Task: estimate the LDA result for ScInO3 (space group R3c).
Answer: cell length a 5.363 Å, unit-cell parameter c 14.30 Å, volumetric mass density 5.813 g/cc, average nearest-neighbor distance 2.057 Å and avg. distance from In to its 6 NNs 2.180 Å

Task: estimate the PBEsol result for Al substituting for Si (site 1 of 5) in SnGeSi14 (space group P-42m) (1 in 28) (remark: doubtful: it includes the strain energy of another functional's geometry).
Answer: substitution energy E_sub 0.7 eV

Task: estimate the PBEsol result for the TaAlO₄(1 0 0) surface (space group C2/m) (5.8 Å film).
Answer: CBM depth below vacuum 3.3 eV

Task: estimate the vdW-DF result for the (11-20) surface of GaAlO3 (space group R3c) (4.9 Å film).
Answer: ionization energy 6.9 eV

Task: estimate the PBE result for the Cu₅Mg₃(0 1 0) surface (space group Amm2) (12.0 Å film).
Answer: work function Φ 4.2 eV

Q: What does PBE give for a slab cut parallel to the (110) plane of SnHfS₄ (about 8 Å thick ({100} on the underlying cubic axes))?
A: The ionization energy is 6.1 eV.

When bulk CdTe (phase not stated) is measured, the band gap is 1.5 eV (rounded value).
Task: estimate the HSE06@PBE result for the cinnabar CdTe(101̄0) surface (space group P3₁21) (17.0 Å film).
Answer: calculated band gap 1.3 eV

Q: What does Stillinger-Weber (force field) give for ordered CdSe₀.₂₅S₀.₂₅Te₀.₅ (space group Pm)?
A: The ΔE_mix vs. P3m1 Cd₂SeTe and P3m1 Cd₂STe is 0.190 meV atom⁻¹.

Q: What does rev-vdW-DF2 give for a freestanding sheet of Ge₂Si (space group I4/mmm) (1 layer)?
A: The energy of cleavage is 0.7 J/m2.

Task: estimate the PBE+D3(BJ) result for a Sb_Sn center in 2H-SnS₂ (space group P3̄m1) (1 in 9).
Answer: cell length a 3.672 Å, unit-cell parameter c 5.788 Å, avg. dopant–NN distance (6 neighbors) 2.632 Å and per-atom volume change ΔV/V_0 0.076 %

When TiO2 (phase not stated) is measured, the refractive index is 2.7. When TiO2 (rutile, P42/mnm) is measured, the electronic permittivity is 7.37 (weighted mean over directions) and the size of the birefringence is 0.287 (mean value).
Q: What does PBEsol give for TiO₂ (space group P4₂/nmc)?
A: The mean high-frequency relative permittivity is 8.084, the long-wavelength refractive index n_∞ averaged over polarisation directions is 2.843 and the extraordinary minus ordinary refractive index is -0.447.

Task: estimate the LDA result for Al₃Ga₃PSb₅ (space group P3m1).
Answer: cell length a 4.240 Å and unit-cell parameter c 20.74 Å